Compound, System, Method, Remark, "log10 θeq of the intact molecule at 250 °C, neglecting reactions"
methylated amorphous SiO2 with 2.8 Si-CH3/nm² and 1.4 OH/nm² (model of SiOCH), "pyrrole adsorbed, 1.45 nm² periodic slab, gas held at 10 Pa", transition-state theory on optB88-vdW//r²SCAN+rVV10, not checked against measurements; one patch of a glass that a learned potential made; the slab may have a lower form, -5.0